crystal  symmetry  system  functional  remark  result
orthorhombic In₂NiLaSi  Imm2, orthorhombic  using the LaPdIn₂Si cell parameters  r²SCAN  -  density of states within about 0.2 eV of the Fermi level 0.280 states/eV per atom
cubic PbNiCoCd  F4̄3m, cubic  using the CdRhNiPb cell parameters  LAK  -  density of states within about 0.2 eV of the Fermi level 0.353 states/eV per atom; mean Fermi velocity 6.761 10⁵ m/s; spin polarisation near the Fermi level -13.70 %; largest spin moment on one atom 1.864 μB
tetragonal Ga₅AgZr  P4/mmm, tetragonal  -  HSE  -  density of states within about 0.2 eV of the Fermi level 0.262 states/eV per atom
trigonal CrAg₂O₂  P3̄m1, trigonal  -  BLYP  -  density of states within about 0.2 eV of the Fermi level 0.464 states/eV per atom; spin polarisation near the Fermi level 87.13 %; largest spin moment on one atom 2.615 μB
Hf3Zn2In  P4/mmm  +1% uniaxial strain along [001], other dimensions held  WC  -  density of states within about 0.2 eV of the Fermi level 0.758 states/eV per atom
orthorhombic Al₄NAs₃  Pmm2, orthorhombic  -  HSE  -  density of states within about 0.2 eV of the Fermi level 0.011 states/eV per atom
hexagonal Ni₂B  P6₃/mmc, hexagonal  -  HSE  -  density of states within about 0.2 eV of the Fermi level 0.392 states/eV per atom
trigonal MoTiWS₆  P3m1, trigonal  -  GFN1-xTB (tight binding)  doubtful: it relaxed to a cell whose proportions differ from the given one's by over 8%  density of states within about 0.2 eV of the Fermi level 0.462 states/eV per atom; shear modulus (Hill average) 25.51 GPa; Young's modulus (Hill average) 66.60 GPa; elastic constant C11 163.9 GPa; elastic constant C12 46.70 GPa; elastic constant C13 15.33 GPa
ZnSiAs2  R3m  at 1.5 GPa  LDA+SOC  -  density of states within about 0.2 eV of the Fermi level 0.150 states/eV per atom; mean Fermi velocity 4.353 10⁵ m/s
hexagonal HfLuN  P6̄m2, hexagonal  using the ScHfN cell parameters  r2SCAN+SOC  -  density of states within about 0.2 eV of the Fermi level 0.332 states/eV per atom
ErFe2Si2  I4/mmm  +2% biaxial strain in the (001) plane  WC  doubtful  density of states within about 0.2 eV of the Fermi level 3.996 states/eV per atom
cubic Zn₅Sc  F4̄3m, cubic  using the ScCu₅ cell parameters  TPSS  -  density of states within about 0.2 eV of the Fermi level 0.366 states/eV per atom
rhombohedral Al₄Pt₃Co  R3, rhombohedral  pressurized to 1.5 GPa  LDA  -  density of states within about 0.2 eV of the Fermi level 0.601 states/eV per atom
Hf2ZnAl3  R-3m  -  GGA-PBEsol  -  density of states within about 0.2 eV of the Fermi level 0.419 states/eV per atom
rhombohedral Sn₂Pd₃Ag₂  R3m, rhombohedral  using the Mg₂Pd₃Sn₂ cell parameters  GGA-PBEsol  -  density of states within about 0.2 eV of the Fermi level 0.315 states/eV per atom
tetragonal InZn₂MgCa  I4̄m2, tetragonal  -  SG4  -  density of states within about 0.2 eV of the Fermi level 0.479 states/eV per atom
cubic Co₂Si  Fm3̄m, cubic  -1% isotropic strain within the (001) plane  r²SCAN  -  density of states within about 0.2 eV of the Fermi level 1.226 states/eV per atom; mean Fermi velocity 3.205 10⁵ m/s; spin polarisation near the Fermi level -55.94 %; largest spin moment on one atom 0.446 μB; energy relative to the unstrained cell 1.984 meV/atom; mean in-plane stress, positive in tension -2.771 GPa
TiPt2Se4Te2  P-3m1  +2% uniaxial strain along [11-20], other dimensions held  GGA-PBEsol  -  density of states within about 0.2 eV of the Fermi level 0.369 states/eV per atom; spin polarisation near the Fermi level 50.50 %; largest spin moment on one atom 0.354 μB
orthorhombic CuPdRhZr  Pmmm, orthorhombic  -  LDA  -  density of states within about 0.2 eV of the Fermi level 0.207 states/eV per atom; mean Fermi velocity 4.053 10⁵ m/s
Si5GeSn4  R3m  at 4 GPa  optB86b-vdW  -  density of states within about 0.2 eV of the Fermi level 0.027 states/eV per atom
tetragonal MgSi₄  I4/m, tetragonal  -  LDA  -  density of states within about 0.2 eV of the Fermi level 0.373 states/eV per atom
Ba2ZnGa  P4/mmm  -  HSE  -  density of states within about 0.2 eV of the Fermi level 0.632 states/eV per atom; mean Fermi velocity 4.455 10⁵ m/s; shear modulus (Hill average) 17.05 GPa; Young's modulus (Hill average) 40.91 GPa; elastic constant C11 46.83 GPa; elastic constant C12 7.32 GPa
tetragonal Al₂Ag₂La  I4/mmm, tetragonal  -  vdW-DF3-opt2  -  density of states within about 0.2 eV of the Fermi level 0.607 states/eV per atom
tetragonal PdPtMg₂  I4/mmm, tetragonal  -  HSE  -  density of states within about 0.2 eV of the Fermi level 0.207 states/eV per atom; mean Fermi velocity 11.23 10⁵ m/s
rhombohedral TaV₂WC₄  R3m, rhombohedral  -  SOGGA11  -  density of states within about 0.2 eV of the Fermi level 0.471 states/eV per atom
MgZr3C  Pm-3m  -  HSE  -  density of states within about 0.2 eV of the Fermi level 0.385 states/eV per atom; shear modulus (Hill average) 96.62 GPa; Young's modulus (Hill average) 232.2 GPa; elastic constant C11 279.9 GPa; elastic constant C12 54.76 GPa; elastic constant C44 87.25 GPa
hexagonal BiInO₂  P6₃/mmc, hexagonal  -  r²SCAN  -  density of states within about 0.2 eV of the Fermi level 0.129 states/eV per atom
RuRhAl2  P4/mmm  -  HSE  -  density of states within about 0.2 eV of the Fermi level 0.202 states/eV per atom; mean Fermi velocity 10.83 10⁵ m/s
orthorhombic NbTi₂Sb  Ama2, orthorhombic  -  optB88-vdW  -  density of states within about 0.2 eV of the Fermi level 1.483 states/eV per atom
rhombohedral Al₂In₃N₄As  R3m, rhombohedral  -1% isotropic strain within the (101̄0) plane  MS-B86bl  -  density of states within about 0.2 eV of the Fermi level 0.050 states/eV per atom
orthorhombic SnGe₂  Imm2, orthorhombic  -  r²SCAN  -  density of states within about 0.2 eV of the Fermi level 0.017 states/eV per atom
SnSTe  R-3m  -  rVV10  -  density of states within about 0.2 eV of the Fermi level 0.477 states/eV per atom